amorphous InGaZnO₄ quenched at 3 K/ps, O atom (bonded to 3 In and 1 Zn at 2.06 to 2.29 Å), melt-quench model no. 8, without defects; r²SCAN with semicore states (remark: such values missed their lab check; a learned potential made the glass); ¹⁷O quadrupolar coupling constant C_Q: 4.90 MHz
freestanding (111)-oriented monoclinic ZrO₂ (P21/c) thin film with a thickness of 5 cation layers, HCl uptake: 3 per 49 Å² per face; r²SCAN+rVV10 (remark: not checked against measurements); vertical distance from cation layer 1 to cation layer 2, counted from the surface and averaged over the upper and lower faces: 2.836 Å; vertical distance from cation layer 2 to cation layer 3, counted from the surface and averaged over the upper and lower faces: 2.834 Å
isolated neutral S–La diatomic system, spin-polarized (unrestricted), lowest state found; scalar-relativistic CCSD(T) (remark: unlike r2SCAN's); net number of unpaired spins at a separation of 1.1 Å: 1
Ti_5 adsorbed on O-for-N substituted TiN(111) (the next N layer fully replaced by O), non-reacted adsorption configuration; DFT (PBEsol) (remark: the same calculation in r2SCAN+rVV10 missed its lab check; rests on an intact structure that is metastable against reacting with the surface; its magnetic state differs between methods; an idealized termination); energy of the heaped or upright form less the flat-lying form: 0.80 eV
otherwise clean Ge(001)-2×1, strained by −1.5% in its plane, reaction PH2* → PH* + H* (decomposition of an adsorbed fragment; the group's H moves to a surface Ge atom that is two bonds from its site, and its P atom bonds to a surface Ge atom that is two bonds from its site) at the two atoms of one dimer (Ge-PH2 and Ge-H), 2.48 nm² cell; HSE06-D3(BJ)//r²SCAN+rVV10 (remark: r2SCAN+rVV10 missed its lab check on barriers; a state with two lone dangling bonds may have a lower, spin-polarized form; its electronic state is in doubt; the path was followed in a higher electronic state); ΔE‡: 1.71 eV; barrier for the reverse reaction: 1.11 eV
gas-phase dissociative ionization e⁻ + MgCl(OSiMe3) → MgCl⁺ + OSiMe3 + 2 e⁻; ωB97M-V//ωB97X-D3(BJ) (remark: not checked against measurements); reaction threshold energy from thermochemistry at 0 K: 12.58 eV
clean Ru(0001) surface, reaction Hf(OtBu)4 → Hf(OtBu)3* + OtBu* (Hf(OtBu)4 = tetrakis(tert-butoxo)hafnium) at a full inhibitor layer of butanal (bound by butanal → C4H7O* + ½ H2; 3.8 per nm²), less one molecule per cell,, 10 Pa gas pressure, 1.57 nm² cell; transition-state theory on r²SCAN+rVV10 (remark: not checked against measurements; an unconfirmed saddle; the inhibitors move aside, over an unknown barrier; with estimated vibrations); lg(A/s⁻¹) for the forward reaction of the adsorbed reactant, T = 250 °C: 11.8; log10[k(250 °C)/s⁻¹] for the adsorbed precursor state reacting: -7.7
O-site N in amorphous In-Ga mixed oxide ([In]:[Ga] = 3:1), O site, original bond lengths 1.82 Å (Ga), 2.23 Å (In), 2.24 Å (In); HSE06 (relaxed in HSE06) (remark: a learned potential made the glass; not checked against measurements, and a related check on crystals missed; one site in one model); U_eff: -0.14 eV
L1₂-ordered AgPt₃; DFT (r2SCAN) (remark: not checked against measurements); ρ₀ × λ, isotropic constant electron mean free path: 6.99 ×10⁻¹⁶ Ω m²
(0001) surface of β-Si₃N₄ with 6.0 NH₂ nm⁻² and 6.0 NH nm⁻², etch step (*N)SiF3 + H2O(g) → *NH + SiF3(OH)(g) (H2O breaking the last Si-N back bond; once the site has reacted with 2 HF; the site also has a dative bond), simulation cell with a 1.50 nm² cross-section parallel to the surface; r²SCAN+rVV10 (remark: the reference surface relaxed to a lower form); product-state length of the new N-H bond: 1.01 Å
Ni at the coincidence interface of Cu(111) with Si-terminated 3C-SiC(111), one solute atom per 0.72 nm², matched at 13:9 surface cells, rotated by 13.9°, SiC strained by -1.4% and -1.4%; RPBE (remark: the same calculation in r2SCAN missed its lab check; an idealized interface, with no sites tried inside the SiC; the conductor would break within itself first); ΔW_sep per solute atom (Rice-Wang), solute on the Cu fracture surface, negative for embrittlement: 0.19 eV
superlattice built from repeated rutile TiO₂/HfO₂ (001) bilayers, 3 and 1 cation planes in turn, stress-free, space group Imma, the ideal rutile cell's axes a ≤ b; r²SCAN+rVV10 (remark: not checked against measurements); unit cell parameter a: 4.653 Å; unit-cell edge length b: 4.653 Å; c lattice parameter: 3.028 Å; volume per formula unit: 32.77 Å^3; largest absolute difference between a cell angle and 90°: 1.1 deg
dissociation of CH₃CHF into CH₃CF and H in the gas phase, parent molecule: 1-fluoroethyl radical; CCSD(T)//ωB97X-D3(BJ) (remark: not checked against measurements); bond dissociation energy (BDE) at 0 K: 3.71 eV
amorphous indium gallium zinc oxide with an atomic ratio of In:Ga:Zn = 2:1:1, O atom (bonded to 1 In, 2 Ga and 1 Zn; to 1 In, 1 Ga and 1 Zn without the defect; 1.74 Å from the defect) at an O vacancy holding one H (charge +1; as H on metal; the missing O was bonded to 1 In, 1 Ga and 2 Zn; nearest metals In at 1.9 Å, Zn at 2.0 Å, Zn at 2.1 Å, Ga at 2.2 Å and Ga at 3.6 Å); DFT (r2SCAN) (remark: such values missed their lab check; a learned potential made the glass); ¹⁷O quadrupolar coupling constant C_Q: -1.84 MHz; EFG tensor asymmetry: 0.83
bare RuAl(110) surface, C atom (bonded to 2 H and 2 C; one of 2 alike) of intact adsorbed tricarbonyl(1,3-cyclohexadiene)ruthenium, surface coverage 1.00 nm⁻²; RPBE ΔSCF on r²SCAN+rVV10 geometries (remark: its lab check passed, but had no case like this; a charge-transfer final state, so the main line may lie higher); C 1s binding energy (referenced to the Fermi level, calibrated to one measured line): 284.68 eV
Mg at the Σ9 symmetric tilt boundary with GB plane (114) and tilt axis [11̄0] in bcc Mo, Mo-site substitution at the loosest site, GB area per solute 0.84 nm²; DFT (r2SCAN) (remark: this method missed its lab check); segregation energy ΔE_seg from a bulk Mo substitutional site (negative if bound): -1.10 eV
aqueous-phase B–F bond scission of [B(OH)₂F-F]⁻ by OH⁻, dissociative mechanism, 3 additional explicit waters, etchant concentration 1 mol/L; r²SCAN-D4/SMD//B3LYP-D4 (remark: this method missed its lab check; the change with temperature is unreliable; continuum solvation is poor at so high a charge); log10 k (Eyring, per bond, k in s⁻¹, 80 °C, 1 M etchant): 1.7
O vacancy with added 2 F near the interface of HfO2/SiO2 on Si0.75Ge0.25(001) strained to Si, 0.1 Å deep in amorphous SiO₂, taking interface 1, its contact with the top (001) face of Si₀.₇₅Ge₀.₂₅, as the origin; hybrid DFT (HSE06) (remark: one site in one model; one charge is only metastable; this method missed its lab check); ε(+2/0) − E_VBM, Si₀.₇₅Ge₀.₂₅: -0.85 eV; ε(+1/0) − E_VBM, Si₀.₇₅Ge₀.₂₅: -1.79 eV
one Au atom on free-standing graphene with a single C vacancy under 2% biaxial tensile strain; r²SCAN+rVV10 (remark: not checked against measurements; leaving the opening costs more); permeation barrier across the sheet, referenced to the landing site: 1.97 eV
unsupported 6-cation-layer Hf₀.₅Zr₀.₅O₂ (110) slab cleaved from the tetragonal P42/nmc phase, indexed on a 3.6 × 3.6 × 5.2 Å cell, Hf and Zr in alternate planes, at +1.5% biaxial strain, bare, held to its symmetry; one-shot HSE06 on r²SCAN+rVV10 orbitals and geometries (remark: not checked against measurements; keeps its phase only while its symmetry is held); specific surface energy (mean of both faces, relative to the equally strained crystal): 1.91 J/m²; E_rel (ref. bulk m-phase, P21/c, at zero strain): 683.6 meV per cation
amorphous SiO2 with 4.1 OH per nm², reaction O-[C3H9Si]* + Ru(acac)3 → O-Ru(acac)2* + [C3H9Si]acac (Ru(acac)3 = tris(acetylacetonato)ruthenium) at a full inhibitor layer of (dimethylamino)trimethylsilane (bound by SiMe3(NMe2) + H* → SiC3H9* + C2H7N; 2.8 per nm²), less one molecule per cell,, 1.45 nm² cell; HSE06-D3(BJ)//r²SCAN+rVV10 (remark: not checked against measurements; a higher saddle may lie on the way; one patch of a glass that a learned potential made; the slab has a lower form); transition-state energy referenced to the reactants at infinite separation: 2.77 eV
a-In-Zn-O (cation ratio In:Zn = 1:1), O atom (bonded to 3 In and 1 Zn at 1.98 to 2.33 Å), melt-quench model no. 3, without defects; HSE06 on r²SCAN geometries (remark: such values missed their lab check; a learned potential made the glass); ¹⁷O quadrupolar coupling constant C_Q: 3.22 MHz
silicon (100)-(2×1) with coadsorbed OH and H (one of each per dimer, non-alternating along the row) after replacement of OH with chlorine to a coverage of 1.7 × 10¹⁴ atoms/cm², recoil ejection of Cl from the surface, 5.115 eV primary knock-on atom Cl, 0.10 Å deeper than the outermost atom, 1 Cl–Si bond to the slab, directed along the normal toward vacuum, 1.18 nm² cell, 0 K, one simulation; r²SCAN molecular dynamics; kinetic energy of Cl along the surface normal at t = 10.3 fs: 4.24 eV; kinetic energy of Cl along the surface normal at t = 22.3 fs: 3.02 eV; kinetic energy of Cl along the surface normal at t = 34.3 fs: 2.17 eV; kinetic energy of Cl along the surface normal at t = 50.8 fs: 1.41 eV; kinetic energy of Cl along the surface normal at t = 70.3 fs: 1.02 eV
tungsten (Im3̄m, #229), Cl in an interstitial position (Clᵢ), Cl absorbed from Cl₂ gas into its preferred site, coordinated to 4 W; DFT (r2SCAN) (remark: not checked against measurements); dissolution energy neglecting zero-point vibrations: 8.39 eV; ZPE-corrected solution energy: 8.46 eV
regular silicon-silicon bond near the interface of SiO₂ on Si₀.₅Ge₀.₅(001) biaxially strained to match silicon, 1.6 Å into the Si0.5Ge0.5 from interface 1, total charge 0, reaction: Si-Si + H2 → Si-H + H-Si; RPBE + transition-state theory with a kT/h prefactor (remark: one path at one site in one model; the reactants have a lower arrangement; not checked against measurements); base-10 logarithm of the zero-point-corrected forward rate in s⁻¹ at 125 °C: -4.7; base-10 logarithm of the zero-point-corrected forward rate in s⁻¹ at 400 °C: 2.7
amorphous In-Ga-Zn oxide (In:Ga:Zn = 2:1:2), O atom (neighbours Ga at 2.01 Å (which has 6 O), In at 2.17 Å (6 O), Zn at 2.22 Å (5 O), In at 2.26 Å (5 O)), defect-free, quenched sample 4; HSE06 ΔSCF on r²SCAN geometries (remark: not checked against measurements; a learned potential made the glass); O 1s core-level shift (CLS) from the mean O binding energy in the pristine film: -0.30 eV
Ni₃Hf (R3̄m, #166), DFT-r2SCAN optimised crystal structure; r²SCAN + spin-orbit coupling + Boltzmann transport with a constant relaxation time (remark: the same calculation in r2SCAN missed its lab check on Hall coefficients for a constant mean free path; the mean Hall coefficient's sign depends on the scattering that is assumed; so anisotropic that a polycrystal's value can lie far from the mean); ordinary Hall effect (OHE) coefficient in a weak a-axis magnetic field at 295 K (negative for electrons): 12.5 ×10⁻¹⁰ m³/C; ordinary Hall coefficient R_0 in the low-field limit (T = 295 K, H ∥ c, negative for electrons): 44.7 ×10⁻¹⁰ m³/C; orientationally averaged weak-field ordinary Hall coefficient at 295 K: 23.2 ×10⁻¹⁰ m³/C
clean Cu(111) surface, Si atom (bonded to 3 H and C, and to 2 Cu of the surface) of intact adsorbed SiH3Me, surface coverage 1.14 nm⁻²; PBEsol ΔSCF on r²SCAN+rVV10 geometries (remark: its lab check passed, but had no case like this); Si 2p3/2 binding energy (referenced to the Fermi level, calibrated to one measured line): 100.19 eV
h-BN (P63/mmc), As on N's site; r²SCAN+rVV10 with HSE06 band edges + a polaron self-interaction correction (remark: may be too deep; the host's gap may be too narrow); (+/0) charge transition level above the VBM: 0.81 eV; (+/0) charge transition level below the CBM: 4.71 eV
gas-phase reaction B(NEt2)3 + H2O → B(NEt2)2(OH) + HNEt2; transition-state theory on CCSD(T)//PBE0-D3(BJ) (remark: not checked against measurements; the barrier from the reactants' complex may be much higher); common logarithm of the pseudo-unimolecular rate constant in s⁻¹ at 200 °C with the co-reactant at 100 Pa: -9.4; common logarithm of the pseudo-unimolecular rate constant in s⁻¹ at 300 °C with the co-reactant at 100 Pa: -7.2; common logarithm of the pseudo-unimolecular rate constant in s⁻¹ at 400 °C with the co-reactant at 100 Pa: -5.7
gas-phase reaction Hf(iPr)4 → Hf(iPr)3 + iPr; a collision-limit estimate on r²SCAN-D4//PBE0-D3(BJ) (remark: not checked against measurements); upper-limit estimate of log10(k_∞ / s⁻¹) at T = 200 °C: -9.6; upper-limit estimate of log10(k_∞ / s⁻¹) at T = 300 °C: -4.4; upper-limit estimate of log10(k_∞ / s⁻¹) at T = 400 °C: -0.7
short-circuited LaNiO₃(001)/HfO₂(001)/LaNiO₃(001) capacitor with a polar Pca2_1 film and NiO₂-terminated electrodes, 8 cation planes thick, cubic perovskite LaNiO3 strained to fit the film, abrupt single-domain model, polarization counted from cubic fluorite, at the interface that the polarization points away from; r²SCAN+rVV10 (remark: not checked against measurements; the electrode is strained by up to 6.6%; an electrode reconstructed); areal density of O(film)–Ni(electrode) contacts: 7.6 per nm²; minimum distance between O in the film and Ni in the electrode: 1.76 Å; interatomic distance averaged over O(film)···Ni(electrode) contacts: 1.76 Å; areal density of Hf(film)–O(electrode) contacts: 7.6 per nm²; minimum distance between Hf in the film and O in the electrode: 2.28 Å; interatomic distance averaged over Hf(film)···O(electrode) contacts: 2.28 Å